Calculated properties

Within r²SCAN, monoclinic Sc5CNCl7 [Cm] (middle pair) is found to have a closest separation of the N atom pair of 3.498 Å.